Calculated properties

HSE06 + spin-orbit coupling predicts that conduction electrons in orthorhombic BiGa₂OF₇ in Imm2 has a S (900 K, doping 1e+18 cm⁻³) of -786 μV/K, a S (900 K, doping 1e+19 cm⁻³) of -588 μV/K, a S (900 K, doping 1e+20 cm⁻³) of -390 μV/K and a S (900 K, doping 1e+21 cm⁻³) of -192 μV/K.

r²SCAN + spin-orbit coupling predicts that p-type carriers in orthorhombic CaBi₂Ta₂O₉ (calcium bismuth tantalate) in Cmc2₁ (remark: The holes are so heavy that they may hop rather than move in bands, which the calculation assumes) has a S (900 K, doping 1e+18 cm⁻³) of 840 μV/K, a S (900 K, doping 1e+19 cm⁻³) of 642 μV/K, a S (900 K, doping 1e+20 cm⁻³) of 443 μV/K and a S (900 K, doping 1e+21 cm⁻³) of 244 μV/K.

HSE06 + spin-orbit coupling gives p-type carriers in orthorhombic Mg₂CdZn₂Se₅ in Imm2 a S (900 K, doping 1e+18 cm⁻³) of 636 μV/K, a S (900 K, doping 1e+19 cm⁻³) of 439 μV/K, a S (900 K, doping 1e+20 cm⁻³) of 246 μV/K and a S (900 K, doping 1e+21 cm⁻³) of 104 μV/K.

r²SCAN + spin-orbit coupling predicts that conduction electrons in tetragonal LiErO₂ has a S (900 K, doping 1e+18 cm⁻³) of -542 μV/K, a S (900 K, doping 1e+19 cm⁻³) of -346 μV/K and a S (900 K, doping 1e+20 cm⁻³) of -165 μV/K.

HSE06 + spin-orbit coupling predicts that p-type carriers in monoclinic Ba₃Zn₆Si₄TeO₂₀ in C2/m has a S (900 K, doping 1e+18 cm⁻³) of 751 μV/K, a S (900 K, doping 1e+19 cm⁻³) of 553 μV/K, a S (900 K, doping 1e+20 cm⁻³) of 354 μV/K and a S (900 K, doping 1e+21 cm⁻³) of 156 μV/K.

r²SCAN + spin-orbit coupling predicts that conduction electrons in tetragonal ordered Mg₀.₂₅Cd₀.₇₅Te in I4̄2m has a S (900 K, doping 1e+18 cm⁻³) of -382 μV/K, a S (900 K, doping 1e+19 cm⁻³) of -196 μV/K and a S (900 K, doping 1e+20 cm⁻³) of -75 μV/K.

r²SCAN + spin-orbit coupling predicts that conduction electrons in hexagonal Na₂O₂ (sodium peroxide) in P6̄2m has a S (900 K, doping 1e+18 cm⁻³) of -626 μV/K, a S (900 K, doping 1e+19 cm⁻³) of -428 μV/K, a S (900 K, doping 1e+20 cm⁻³) of -237 μV/K and a S (900 K, doping 1e+21 cm⁻³) of -94 μV/K.

r²SCAN + spin-orbit coupling predicts that conduction electrons in alpha-cristobalite germanium dioxide in P4₁2₁2 has a S (900 K, doping 1e+18 cm⁻³) of -535 μV/K, a S (900 K, doping 1e+19 cm⁻³) of -338 μV/K and a S (900 K, doping 1e+20 cm⁻³) of -156 μV/K.

r²SCAN + spin-orbit coupling gives conduction electrons in orthorhombic YSeS in Immm (remark: The undoped crystal's own electrons and holes change the coefficient by 10 μV/K or more up to 10¹⁸ per cm³ at 600 K and up to 10¹⁹ at 900 K, and the second set's often at heavier doping and lower temperature too. Those values hang on the gap, and on giving electrons and holes the same relaxation time. r2SCAN usually makes a gap too narrow. HSE06 gives these bands a gap of 1.24 eV) a S (900 K, doping 1e+18 cm⁻³) of -383 μV/K, a S (900 K, doping 1e+19 cm⁻³) of -446 μV/K, a S (900 K, doping 1e+20 cm⁻³) of -303 μV/K and a S (900 K, doping 1e+21 cm⁻³) of -101 μV/K.

r²SCAN + spin-orbit coupling predicts that conduction electrons in tetragonal Ba₃In₂O₅F₂ in I4/mmm has a S (900 K, doping 1e+18 cm⁻³) of -526 μV/K, a S (900 K, doping 1e+19 cm⁻³) of -330 μV/K and a S (900 K, doping 1e+20 cm⁻³) of -145 μV/K.

r²SCAN + spin-orbit coupling gives conduction electrons in tetragonal MgGa₂SiN₄ in I4̄2m a S (900 K, doping 1e+18 cm⁻³) of -475 μV/K, a S (900 K, doping 1e+19 cm⁻³) of -281 μV/K and a S (900 K, doping 1e+20 cm⁻³) of -115 μV/K.

HSE06 + spin-orbit coupling gives conduction electrons in rhombohedral K₄ZnP₂ in R3̄m a S (900 K, doping 1e+18 cm⁻³) of -479 μV/K, a S (900 K, doping 1e+19 cm⁻³) of -284 μV/K and a S (900 K, doping 1e+20 cm⁻³) of -117 μV/K.

HSE06 + spin-orbit coupling predicts that electrons in SrSnTe2 in P4/mmm has a S (900 K, doping 1e+18 cm⁻³) of -230 μV/K, a S (900 K, doping 1e+19 cm⁻³) of -322 μV/K and a S (900 K, doping 1e+20 cm⁻³) of -194 μV/K.

r²SCAN + spin-orbit coupling gives conduction electrons in triclinic Ba₂(C₃O₃N₃)(OCN) in P1̄ a S (900 K, doping 1e+18 cm⁻³) of -717 μV/K, a S (900 K, doping 1e+19 cm⁻³) of -518 μV/K, a S (900 K, doping 1e+20 cm⁻³) of -320 μV/K and a S (900 K, doping 1e+21 cm⁻³) of -122 μV/K.

HSE06 + spin-orbit coupling predicts that holes in KGaH4 in Pnma has a S (900 K, doping 1e+18 cm⁻³) of 808 μV/K, a S (900 K, doping 1e+19 cm⁻³) of 609 μV/K, a S (900 K, doping 1e+20 cm⁻³) of 412 μV/K and a S (900 K, doping 1e+21 cm⁻³) of 217 μV/K.

r²SCAN + spin-orbit coupling predicts that conduction electrons in tetragonal GaTiSbO₆ in P4₂nm has a S (900 K, doping 1e+18 cm⁻³) of -686 μV/K, a S (900 K, doping 1e+19 cm⁻³) of -488 μV/K, a S (900 K, doping 1e+20 cm⁻³) of -294 μV/K and a S (900 K, doping 1e+21 cm⁻³) of -131 μV/K.

r²SCAN + spin-orbit coupling gives conduction electrons in trigonal Ca₃Al₃SbSi₂O₁₄ in P321 a S (900 K, doping 1e+18 cm⁻³) of -554 μV/K, a S (900 K, doping 1e+19 cm⁻³) of -357 μV/K and a S (900 K, doping 1e+20 cm⁻³) of -172 μV/K.

HSE06 + spin-orbit coupling gives conduction electrons in rhombohedral GaZr₂(PO₄)₃ in R3̄c (remark: The electrons are so heavy that they may hop rather than move in bands, which the calculation assumes) a S (900 K, doping 1e+18 cm⁻³) of -837 μV/K, a S (900 K, doping 1e+19 cm⁻³) of -639 μV/K, a S (900 K, doping 1e+20 cm⁻³) of -441 μV/K and a S (900 K, doping 1e+21 cm⁻³) of -244 μV/K.

r²SCAN + spin-orbit coupling gives p-type carriers in orthorhombic AgInZrS₄ in Imma (remark: The undoped crystal's own electrons and holes change the coefficient by 10 μV/K or more up to 10¹⁸ per cm³ at 900 K, and the second set's often at heavier doping and lower temperature too. Those values hang on the gap, and on giving electrons and holes the same relaxation time. r2SCAN usually makes a gap too narrow. HSE06 gives these bands a gap of 1.45 eV) a S (900 K, doping 1e+18 cm⁻³) of 341 μV/K, a S (900 K, doping 1e+19 cm⁻³) of 565 μV/K, a S (900 K, doping 1e+20 cm⁻³) of 376 μV/K and a S (900 K, doping 1e+21 cm⁻³) of 184 μV/K.

HSE gives p-type carriers in tetragonal ErBi₂O₄I in P4/mmm a S (900 K, doping 1e+18 cm⁻³) of 717 μV/K, a S (900 K, doping 1e+19 cm⁻³) of 519 μV/K, a S (900 K, doping 1e+20 cm⁻³) of 322 μV/K and a S (900 K, doping 1e+21 cm⁻³) of 143 μV/K.

r²SCAN + spin-orbit coupling gives p-type carriers in triclinic LiMoS₂ in P1̄ (remark: The undoped crystal's own electrons and holes change the coefficient by 10 μV/K or more up to 10¹⁹ per cm³ at 900 K, and the second set's often at heavier doping and lower temperature too. Those values hang on the gap, and on giving electrons and holes the same relaxation time. r2SCAN usually makes a gap too narrow. HSE06 gives these bands a gap of 1.59 eV) a S (900 K, doping 1e+18 cm⁻³) of 65 μV/K, a S (900 K, doping 1e+19 cm⁻³) of 591 μV/K, a S (900 K, doping 1e+20 cm⁻³) of 422 μV/K and a S (900 K, doping 1e+21 cm⁻³) of 223 μV/K.

r²SCAN + spin-orbit coupling predicts that p-type carriers in rhombohedral ZnTiO₃ (zinc metatitanate) in R3̄c has a S (900 K, doping 1e+18 cm⁻³) of 857 μV/K, a S (900 K, doping 1e+19 cm⁻³) of 659 μV/K, a S (900 K, doping 1e+20 cm⁻³) of 461 μV/K and a S (900 K, doping 1e+21 cm⁻³) of 269 μV/K.

HSE06 + spin-orbit coupling predicts that p-type carriers in tetragonal Rb₂HgO₂ in I4/mmm has a S (900 K, doping 1e+18 cm⁻³) of 857 μV/K, a S (900 K, doping 1e+19 cm⁻³) of 659 μV/K, a S (900 K, doping 1e+20 cm⁻³) of 461 μV/K and a S (900 K, doping 1e+21 cm⁻³) of 264 μV/K.

r²SCAN + spin-orbit coupling gives conduction electrons in stannite-type copper zinc germanium sulfide (remark: The undoped crystal's own electrons and holes change the coefficient by 10 μV/K or more up to 10¹⁸ per cm³ at 900 K, and the second set's often at heavier doping and lower temperature too. Those values hang on the gap, and on giving electrons and holes the same relaxation time. r2SCAN usually makes a gap too narrow. HSE06 gives these bands a gap of 1.64 eV) a S (900 K, doping 1e+18 cm⁻³) of -413 μV/K, a S (900 K, doping 1e+19 cm⁻³) of -339 μV/K, a S (900 K, doping 1e+20 cm⁻³) of -192 μV/K and a S (900 K, doping 1e+21 cm⁻³) of -86 μV/K.